monoclinic ZrO2 (P21/c), Ti on Zr's site, net spin 0 μB at charge 0 and 1 μB at charge -1 by HISS => ΔQ in the one-dimensional configuration coordinate diagram (0/-1) 1.57 amu^½ Å, maximum atomic displacement between charge states 0 and -1 0.15 Å
non-crystalline In–Ga–Zn oxide with [In]:[Ga]:[Zn] = 3:1:2, O atom (bonded to 3 In and 1 Zn; 3.00 Å from the defect) at an O vacancy holding two H (charge +2; as one H on metal and a hydroxyl; the missing O was bonded to 4 In; nearest metals In at 2.1 Å, In at 2.3 Å, In at 2.3 Å, In at 2.6 Å and Ga at 3.5 Å) by LAK on r2SCAN geometries (remark: such values missed their lab check; a learned potential made the glass; the sign means little, as η is near 1) => ¹⁷O quadrupolar coupling constant C_Q 2.26 MHz
p(2×2)-O on Ir(111) at a quarter monolayer in fcc hollows, band of the rock of CH3 bonded to Pt (mixed with the bend of CH bonded to two C and Pt; 6 modes per cell) at the reacting site after the step Pt(MeCp)Me3 → C9H15Pt* + H* (Pt(MeCp)Me3 dissociates at a C-H bond of the ring's methyl), supercell cross-section 1.0 nm² by rev-vdW-DF2 (remark: such values missed their lab check in r2SCAN+rVV10; the product may have lower forms) => ω_harm (intensity-weighted mean) 847 cm⁻¹
β-silicon nitride (P63/m), Si_N-Si_N, charge -1, spin 1/2, on the N site with 3 Si at a mean 1.73 Å and the N site with 3 Si at a mean 1.73 Å, about C1 symmetry, nucleus: Si with 3 N at 1.73 Å and 1 Si at 2.19 Å, 3.81 Å from the atom with the most spin by r2SCAN on HSE06 geometries (remark: this charge is never the stable one) => Voronoi spin population of the atom 0.013 electrons
anatase-phase TiO2 with 1 Ti replaced by Bi and 1 O replaced by F in a cell of 16 formula units, most stable configuration found, cell and ions fully relaxed, P1 symmetry, ideal anatase axes (a ≤ b), single-domain response at fixed strain, T = 0 K by r2SCAN+rVV10 with PBEsol's Born charges and ε∞ (remark: this method missed its lab check; functionals give different space groups; the cell is polar, so this may be a frozen ferroelectric's response) => ⟨εs⟩ 47.4, static dielectric constant along a 49.2, εb(0) 64.0, εc(0) 29.2
sphalerite zinc selenide, As_Se, total spin moment of 1 μB in the 0 charge state and 0 μB in the -1 charge state by DD-r2SCAN (remark: the carrier changes its orbital on the way; from an extrapolated curve; such barriers missed their lab check, and real ones can be far lower) => classical hole trapping barrier from configuration-coordinate potential energy curves, defect charge -1 before capture 0.17 eV
step cyclo[CH2CH2CH2CH2CH2]* → cyclo[CH2CH2CH2CH2CH]* + H* on silicon-terminated HfSi(210) (axes b < c < a) by RPBE//rev-vdW-DF2 (remark: not checked against measurements) => reaction energy at infinite separation of the adsorbed species 0.99 eV
RhH(CO)4(a) → Rh(CO)4(a) + H(a) on the Rh(111) surface with a preadsorbed oxygen density of 7.9 atoms/nm², cell cross-section 1.01 nm^2 by harmonic transition-state theory on rev-vdW-DF2 (remark: this method missed its lab check on clean surfaces' barriers; the layer rearranges into a higher form than its reference, and a lower one may exist; the search may have missed a lower arrangement of the layer; the saddle is mainly another motion than the bond's breaking; may be too fast, as any rise to the separated fragments isn't counted) => log10(sr) at 300 °C, with sr the reactive sticking coefficient without blocking by the layer 0.0
HfSiO4 (I41/amd), P on O's site by hybrid DFT (HSE06) (remark: an unsure finite-size correction; the host's gap may be too narrow; not checked against measurements) => trap level Et − Ev (7+/5+) 1.42 eV, trap depth Ec − Et (7+/5+) 5.82 eV
gas-phase OA reaction Ir(hfac)(CO) + CH3CH2I ⟶ Ir(C2H5)(hfac)I(CO), hfac: hexafluoroacetylacetonate by PBE0-D3(BJ)//ωB97X-D3(BJ) (remark: the same calculation in ωB97M-V missed its lab check on transition metals' reaction enthalpies) => molar reaction enthalpy ΔrH at T = 298 K -239.5 kJ/mol
NH3(a) → NH2(a) + H(a) on the Mo(321) surface with a preadsorbed iodine density of 6.3 atoms/nm², cell cross-section 1.11 nm^2 by RPBE//rev-vdW-DF2 (remark: the barrier may be too high, as the path starts above the reactants' lowest state; the layer rearranges into a higher form than its reference, and a lower one may exist; any barrier to entering the layer is left out) => transition-state energy relative to the gas-phase reactant 0.90 eV
a 5-atom Mg cluster on bare RuO2(110), lowest form found, unreacted with the surface by r2SCAN+rVV10 (remark: this method missed its lab check; a larger cell may hold a lower, longer shape; rests on an intact structure that is metastable against reacting with the surface; the slab's magnetism may be an artefact) => −E_form per atom of the adsorbed cluster, relative to isolated adatoms (positive = stable) -0.22 eV, dissociation energy for loss of one atom as an isolated adatom -0.78 eV, energy per atom relative to the bulk metal -1.49 eV, average binding energy per atom of the supported cluster, free-atom reference (positive = bound) 3.31 eV, dissociation energy into adsorbed 3-atom and 2-atom clusters -0.72 eV
sinoite (disilicon dinitride oxide), B_Si-O_N, charge +1, spin 1/2, about C1 symmetry, nucleus: Si with 1 O at 1.61 Å and 3 N at 1.70 to 1.84 Å, 1.84 Å from the atom with the most spin by PBEsol on HSE06 geometries => Voronoi spin population of the atom -0.004 electrons
outward migration of C at the FM Ni(111) surface, initial state: most stable subsurface site down to 2.15 Å, final state: most stable surface site, 2.1 C atoms nm⁻² by BEEF-vdW on rescaled rev-vdW-DF2 geometries (remark: the same calculation in rev-vdW-DF2 missed its lab check) => overall electronic energy barrier (w/o ZPVE) 1.20 eV
bare Co(0001), C atom (bonded to H and 2 C, and to Co of the surface; C-C 1.43 to 1.44 Å, C-surface Co 2.02 Å; one of 2 alike) of intact adsorbed PhSH, coverage 1.19 per nm² by r2SCAN on r2SCAN+rVV10 geometries (remark: at best metastable, as a reacted form is lower) => ground-state partial charge on C from Bader analysis -0.10 e, Bader charge on core-ionised C, counting the hole's positive charge -1.26 e, adsorbate Bader electron gain in the core-hole state (overstates charge transfer) 0.91
Ge on Si's site near the interface of SiO2 on Si0.75Ge0.25(110) strained to Si, 5.0 Å deep in the a-SiO2 layer measured from interface 1, bonded to 4 O by DFT (r2SCAN) (remark: one site in one model; shallow levels aren't counted) => equilibrium defect charge state across the full band gap of Si0.75Ge0.25 0.00 e
SiH2I adsorbed on Si-terminated IrSi(011) (axes b < a < c) precovered with 2.5 CH2CHCH2 per nm², cell cross-section 1.57 nm^2 by optB88-vdW//rev-vdW-DF2 (remark: the same calculation in rev-vdW-DF2 missed its lab check on clean surfaces) => ΔE_form with SiH4, HI and H2 gases as the energy reference -2.45 eV
Si vacancy near the interface of an Al2O3 layer on 4H-SiC(0001), in 4H-SiC at 0.8 Å from interface 1, the Si-face (0001) side contacting Al2O3, (3C, 1O)-coordinated site by TASK (remark: one site in one model; a metastable level in HSE06; the defect moves or rebonds away from this site; a broken-symmetry spin state; the same calculation in HSE06 missed its lab check) => Et − Ev (+1/0), 4H-SiC 1.96 eV
tetragonal Al3Hf (I4/mmm), Hf_i, Al3Ti-type structure by RPBE (remark: the same calculation in r2SCAN missed its lab check on diffusion in compounds; its lowest form is Hf on Al's site plus Al interstitial; a lower path may exist) => Em in the basal plane 1.41 eV, Ea for diffusion in the a–b plane, formation energy included, stoichiometric material at 300 °C 3.28 eV, activation energy for basal migration, measured from the lowest-lying metastable configuration on the path 0.70 eV, migration energy along the c axis 2.52 eV, defect formation energy plus migration barrier along the c axis, stoichiometric crystal at 300 °C 4.39 eV, c-direction migration barrier Em (reference: lowest metastable intermediate on the path) 2.42 eV
2H-aluminum nitride, O_N-Zr_Al, Cs-symmetric defect, net charge -1 by DFT (r2SCAN) => interatomic distance d_O–Al from the defect O, averaged over 2 adjacent Al atoms 1.778 Å, total magnetic moment (spin contribution) 1 Bohr magnetons
monoclinic HfO2 (P21/c), In on Hf's site next to interstitial Li, charge -1, spin 1/2, about C1 symmetry, nucleus: In with 7 O at 2.14 to 2.42 Å and 1 Li at 2.42 Å, part of the defect, 4.95 Å from the atom with the most spin by PBEsol on HSE06 geometries (remark: this charge is never the stable one) => quadrupolar coupling constant CQ of ¹¹⁵In 85.8 MHz, Voronoi spin population of the atom 0.001 electrons
tetragonal P42/nmc HfO2 with C occupying 3.12% of anion sites and compensating V_O on 3.12% of O sites, fully relaxed Hf32C2O60 supercell by DFT-PBEsol (remark: not checked against measurements; the tetragonal cell is distorted, and is tetragonal only on average) => shortest pseudocubic lattice parameter 5.064 Å, pseudocubic lattice parameter bpc, with apc ≤ bpc ≤ cpc 5.078 Å, pseudocubic long-axis length 5.134 Å
gas-phase ligand-exchange reaction GeH3CH3 + Al(CH3)3 → GeH2(CH3)2 + AlH(CH3)2 by PW6B95-D3(BJ)//ωB97X-D3(BJ) (remark: not checked against measurements) => H(TS) − H(separated reactants) at 298 K on the singlet (S = 0) surface 94.3 kJ/mol
gas-phase dissociative ionization e⁻ + SiH2(NMe2)2 → SiH2(NMe2) + NMe2⁺ (rearranged) + 2 e⁻ by ωB97M-V//ωB97X-D3(BJ) (remark: not checked against measurements) => thermochemical threshold at 0 K 9.75 eV
the gas-phase protolysis Ta(OH)Cl4 + H2O → Ta(OH)2Cl3 + HCl by ωB97M-V//ωB97X-D3(BJ) (remark: this method missed its lab check on transition metals' reaction enthalpies) => molar reaction enthalpy ΔrH at T = 298 K -6.5 kJ/mol, molar Gibbs energy change on reaction at 100 °C and a pressure of 1 bar -6.6 kJ/mol, molar Gibbs energy change on reaction at 200 °C and a pressure of 1 bar -6.8 kJ/mol, molar Gibbs energy change on reaction at 300 °C and a pressure of 1 bar -7.0 kJ/mol, molar Gibbs energy change on reaction at 400 °C and a pressure of 1 bar -7.3 kJ/mol
rutile-type TiO2 with 2 substitutional Y on the Ti sublattice and 1 vacancy on the O sublattice per 8-formula-unit cell, coherent epitaxial (110) film on MoO2, most stable of the arrangements tested, P1 structure by r2SCAN+rVV10 (remark: not checked against measurements; the rutile cell is partly reconstructed; functionals give different space groups; for one orientation of the dopants; the film keeps a shear from its dopants' order) => film in-plane strain set through the basal cell parameter (positive in tension) 2.34 %, in-plane strain imposed via lattice parameter c (positive = tensile) -11.35 %
aqueous reaction Si(NHSiH3)2(NH2)-NHSiH3 + F⁻ + NH4⁺ (Si–N cleavage, silicon nitride cluster model), associative route in 1 M pre-associated etchant with 3 extra explicit solvent waters by LC-ωPBE-D3(BJ)/SMD//B3LYP-D4 (remark: this method missed its lab check) => Gibbs free energy of the fourth transition state (Si-N bond cleavage) relative to the separated reactants at 25 °C 37.5 kJ/mol, ΔG(separated reactants → product complex) at 25 °C -28.2 kJ/mol
hexagonal Ta2AlC (P63/mmc), one extra Mg atom, kick-out configuration on an Al site by DFT (r2SCAN) => magnetic moment on the Mg atom 0 Bohr magnetons, Ω_rel 15.7 Å³, nearest Mg–Al separation 2.82 Å, nearest Mg–Ta separation 2.89 Å
cubic yttrium oxide (Ia-3), N_O-Si_Y, charge +3, C1 symmetry, local vibrational mode: the highest of 5, mainly a stretch of O-N by PBEsol at r2SCAN's lattice (remark: its lab check passed, but had no case like this) => harmonic wavenumber ν̃ 1000 cm⁻¹
Si–Ge bond-breaking reaction in the etching of SiGe by aqueous OH⁻ with N(CH3)4⁺, modeled by the SiH3-GeH3 cluster, associative route in 1 M pre-associated etchant with 3 extra explicit solvent waters by PBE0-D3(BJ)/SMD//B3LYP-D4 (remark: this method missed its lab check; no saddle was found, so a constrained structure stands in for it; in ωB97M-V/SMD it lies below a neighboring minimum, so is no barrier from that side) => G(TS2) − G(separated reactants) for the Si–Ge bond-breaking step at 25 °C 27.6 kJ/mol
otherwise clean GaAs(001)-β2(2×4), reaction AsH3(g) + CH3* → AsH2* + CH4(g) (exchange with a surface group; the molecule's H atom bonds to the surface group's C atom, and the rest of the molecule stays on the surface) at a surface Ga atom at the trench's edge, a neighbouring As bears H, 2.55 nm² cell by RPBE//r2SCAN+rVV10 (remark: not checked against measurements) => E_ads of the unreacted molecule (negative = bound) 0.04 eV, reaction energy ΔE, separated reactants → separated products -0.32 eV, E(separated products, best site found) − E(separated reactants) -0.84 eV, energy change from separated reactants to products still adsorbed on the surface -0.15 eV, energy required to desorb the gaseous product -0.17 eV
N diffusing outward at the Ti(0001) surface, initial state: most stable subsurface site down to 2.15 Å, final state: most stable surface site, 1.9 N atoms nm⁻² by r2SCAN+rVV10 on rescaled rev-vdW-DF2 geometries (remark: the same calculation in rev-vdW-DF2 missed its lab check; magnetic, but relaxed without spin) => overall electronic energy barrier (w/o ZPVE) 1.19 eV